Computed values

r²SCAN run on monoclinic RuAg2Zn5 (C2/m, No. 12), magnesium atom occupying a zinc lattice site (next to 4 Ru and 8 Zn), sublattice concentration 1/20 finished: substitution energy E_sub = 0.08 eV
MS1 run on tetragonal Cu2AlBS4 (100) (I-4, No. 82), slab thickness = 5.1 Å (remark: doubtful: it includes the strain energy of another functional's geometry) finished: surface energy per unit area = 0.77 J/m^2